| Formula | Symmetry | Case | Theory | Remark | Result |
|---|---|---|---|---|---|
| rutile SnO2 | P42/mnm | Sc on the Sn site, net spin 2 μB at charge +1 and 1 μB at charge 0 | HISS | such values missed their lab check | emission width at 0 K (electron capture at charge +1) 0.56 eV |
| cubic BAs | F-43m | H interstitial, net spin 0 μB at charge +1 and 1 μB at charge 0 | DD-r²SCAN | such values missed their lab check | emission width at 0 K (electron capture at charge +1) 0.23 eV; emission width at 0 K (hole capture at charge 0) 0.16 eV |
| monoclinic HfO2 | P21/c | W on the Hf site paired with a Hf-site vacancy, net spin 1 μB at charge +1 and 0 μB at charge 0, in a metastable form at charge 0 | DD-r²SCAN | one charge is never the lowest (negative U); such values missed their lab check | emission width at 0 K (electron capture at charge +1) 0.53 eV |
| GaN | - | Al on the Ga site paired with the H interstitial, net spin 1 μB at charge 0 and 0 μB at charge -1 | r2SCAN | one charge is never the lowest (negative U); the pair isn't bound at some charges; such values missed their lab check | emission width at 0 K (hole capture at charge -1) 0.43 eV |